harmonic transition-state theory on r2SCAN+rVV10//rev-vdW-DF2 predicts that N2H4* → 2 NH2* on CO-precovered Ru(0001) (9.8 CO/nm²) (1.02 nm² of surface per periodic cell) (remark: the same calculation in rev-vdW-DF2 missed its lab check on clean surfaces' barriers) has a log10 of the forward rate constant in s⁻¹ (200 °C) of 4.9, a log10 of the forward rate constant in s⁻¹ (300 °C) of 6.4, a log10 of the forward rate constant in s⁻¹ (400 °C) of 7.5 and a log10 of the backward rate constant in s⁻¹ (300 °C, per site at unit coverages) of -5.0. optB88-vdW//rev-vdW-DF2 gives adsorbed atomic I on Al/Rh-terminated, (110)-oriented RhAl predosed with O to a coverage of 8.9 × 10¹⁴ atoms/cm² (1.01 nm² of surface per periodic cell) (remark: the same calculation in rev-vdW-DF2 missed its lab check on clean surfaces; the surface itself rearranges; may include a further rebuilding of the surface) an adsorption energy (negative if bound) of -2.47 eV and a change in adsorption energy from the clean surface (positive if weaker) of 0.60 eV. transition-state theory on r2SCAN+rVV10 gives the etch step (*O)2SiF2 + H(g) → (*O)SiHF2 + *O• (H• breaking the Si-O back bond, from the Si side) on low-quartz SiO2 (0001) surface capped with F at 9.7 atoms per nm² (computational cell spanning 1.44 nm² in the surface plane) (remark: this method missed its lab check on barriers; a lower path may exist; semilocal DFT tends to lower or remove radicals' barriers) a log10 of the rate of crossing the barrier in s⁻¹ (from the gas at 1 Torr, per free site, 25 °C) of -33.5, a log10 of the rate of crossing the barrier in s⁻¹ (from the gas at 1 Torr, per free site, 250 °C) of -16.8 and a log10 of the rate of crossing the barrier in s⁻¹ (from the gas at 1 Torr, per free site, 600 °C) of -7.9. r2SCAN + Kubo-Greenwood on PBEsol geometries predicts that amorphous Ta36Al24C40 (melt-quenched, atoms at rest) (remark: this method missed its lab check on glasses; some light atoms bonded to each other; a learned potential made the glass) has a residual resistivity of 232 μΩ cm. HSE06 at r2SCAN's lattice predicts that a nearest-neighbor B_Mg–B_Mg pair in MgO in Fm-3m, no. 225 (charge -1, C2v symmetry, local vibrational mode: the highest of 5, shared by the defect's B and B) (remark: its lab check passed, but had no case like this) has a harmonic wavenumber of 1447 cm-1. DFT (r2SCAN) predicts that ordered Re-for-Mo substitution (1 per 16 Mo sites) in Mo in Im-3m, no. 229 (neutral Mo15Re supercell, space group Pm-3m, uniaxial tension along [100], transverse stresses relaxed) has a true tensile stress (at 1% tensile strain) of 4.11 GPa, a true tensile stress (at 2.5% tensile strain) of 9.89 GPa, a true tensile stress (at 5% tensile strain) of 18.1 GPa, a true tensile stress (at 7.5% tensile strain) of 24.2 GPa, a true tensile stress (at 10% tensile strain) of 28.6 GPa and a true tensile stress (at 12.5% tensile strain) of 30.6 GPa. hybrid DFT (HSE06) predicts that an C atom in an interstitial position near the boundary between nitrided SiO2 and 4H-SiC polar faces (5.5 Å into the amorphous SiO2 from interface 1, the Si face, (0001), of 4H-SiC against nitrided SiO2, bonded to 1 O + 1 Si at charge +2, bonded to 1 O + 2 Si at charge -1) (remark: one site in one model; one charge is only metastable; includes a wider rearrangement of the stack; the defect moves or rebonds away from this site; this method missed its lab check; includes rebonding) has a vertical level above valence band of 4H-SiC (charge -1 to 0) of 1.07 eV, a relaxation energy after the vertical transition (charge -1 to 0) of 2.14 eV and a mass-weighted displacement ΔQ between the charge states (0/-1) of 8.7 amu^½ Å. DD-PBE0 on HSE06 geometries gives Mg on Hf's site next to Y on Hf's site in HfZrO4 in Pc (polar orthorhombic phase, Hf and Zr in alternate (001) planes, charge 0, spin 1/2, about C1 symmetry, nucleus: Mg with 6 O at 1.98 to 2.32 Å, part of the defect, 3.04 Å from the atom with the most spin) (remark: a lower, rearranged state exists; the isotropic part lacks core polarization) an isotropic ²⁵Mg hyperfine coupling a of 0.36 MHz and an axial ²⁵Mg hyperfine coupling b (A∥ = a + 2b) of -0.12 MHz.